Simulation summary

## CaCu3V4O12 (R-3)
r2SCAN+U results
site moments (Cu): -0.58 μB